{"compound": "monoclinic InCu2Ga3O6", "space_group": "C2/m", "method": "HSE06", "remark": "doubtful: the cell and its end members may not have kept one structure", "mixing energy relative to CuGaO2 and InGaO2 in the R-3m structure [meV per atom]": 113.0}